Simulation summary

* glassy InGaZnO4, O atom (neighbours Ga at 1.85 Å (which has 4 O), Zn at 1.97 Å (5 O), In at 2.12 Å (5 O)), quenched structure 3, no defects, broadening of 1 eV, energy axis shifted so the ZnO peak matches experiment: LAK with a full core hole on r²SCAN geometries (remark: such values missed their lab check; a learned potential made the glass) onset of the O K-edge absorption (where the cross-section reaches 0.25 Mb) 531.90 eV, centroid of the O K-edge absorption (over 528 to 548 eV) 538.48 eV, peak energy of the O K-edge absorption (1st of 3 peaks) 534.1 eV, peak energy of the O K-edge absorption (2nd of 3 peaks) 539.6 eV, peak energy of the O K-edge absorption (3rd of 3 peaks) 545.4 eV